Crystal, Space group, Case, Theory, Remark, Result
ZnPbTi4N2, "P-6m2, No. 187", "biaxial ε∥ = +1.6%, (0001) plane", DFT-r2SCAN, -, unit-cell edge length a 3.148 angstrom; c-axis length 13.35 angstrom; crystal density 7.129 g/cm³; nearest-neighbor distance averaged over all atoms 2.306 angstrom; shortest Ti–X distance (X in the first shell) 2.101 angstrom; longest Ti–neighbour distance in the first coordination sphere 2.106 angstrom
AlO, "Imm2, No. 44", keeping the GaO lattice, mBJ, doubtful, electron effective mass 0.91 m_0
C7H8N4S, "P21, No. 4", pressurized to 1 GPa, HSE06+D3, -, unit-cell edge length a 4.196 angstrom; cell parameter along the b axis 5.337 angstrom; c-axis length 16.94 angstrom; crystal density 1.579 g/cm³; nearest-neighbor distance averaged over all atoms 1.187 angstrom; shortest N–X distance (X in the first shell) 1.025 angstrom
Sr3PbO4, Pm-3m, -, TASK, -, computed Eg^dir 2.470 eV
SrPbCu4O6, "C2/m, No. 12", -1.5% uniaxial deformation along [100], DFT-PBEsol, -, energy relative to the unstrained structure 1.951 meV atom⁻¹; uniaxial stress σ (positive in tension) -3.059 GPa
V2CoNiSi2, "P-4m2, No. 115", -, MACE-MPA-0 (machine-learned potential), -, B0 185 GPa
ZrTe2, P63mc, +2.4% uniaxial strain along [11-20], r²SCAN+rVV10, -, electronic density of states near the Fermi level (within about 0.2 eV) 0.234 states/eV per atom
NaSeO4, P-1, -, DFT-PBEsol, -, computed band-gap energy 2.92 eV
MgCo2BiO6, "R3, No. 146", -, PET-OMat-S (machine-learned potential), -, volume 10.5 Å³ per atom
ZnNiO2, "Pmmm, No. 47", -, DFT-HSE06, -, computed band-gap energy 3.32 eV
In3AlP2Sb2, "Amm2, No. 38", -, DFT-HSE06, doubtful: it includes the strain energy of another functional's geometry, E − E(Cmm2 ordering) 6.031 meV atom⁻¹
Li2CdSiTe4, "I-42m, No. 121", -2.25% uniaxial deformation along [001], TM, -, computed Eg^dir 1.488 eV